First-principles data

formula & symmetry & theory & result \\
\hline
Ti2Ir6B & P4/mmm & r²SCAN & unscreened plasma energy of free electrons 4.27 eV; least unscreened plasma energy over polarisations 3.45 eV; sunlight absorbed by an opaque piece 42 %; daylight through a 10 nm film 8 %; width of hyperbolic range 0.00 eV; mean interband ε2 from 800 to 2500 nm 22 \\
Bi₄Pd₂Sr₃ & C2/m & r²SCAN+rVV10 & unscreened plasma energy of free electrons 1.54 eV; least unscreened plasma energy over polarisations 0.77 eV; lowest plasmon 11.01 eV; sunlight absorbed by an opaque piece 54 %; daylight through a 10 nm film 25 %; width of hyperbolic range 0.00 eV \\
GaPtMnV & F-43m & r²SCAN & unscreened plasma energy of free electrons 4.61 eV; lowest plasmon 1.06 eV; width of clear window above plasmon 0.00 eV; sunlight absorbed by an opaque piece 51 %; daylight through a 10 nm film 21 %; mean interband ε2 from 800 to 2500 nm 6.5 \\
Tb2Ir3Ge5 & Ibam & r²SCAN & unscreened plasma energy of free electrons 2.57 eV; least unscreened plasma energy over polarisations 2.51 eV; lowest plasmon 18.13 eV; sunlight absorbed by an opaque piece 51 %; daylight through a 10 nm film 31 %; width of hyperbolic range 0.00 eV \\